Simulation summary

TiSnO4 in Cmmm by mBEEF -> mean atomic volume 11.3 Å^3/atom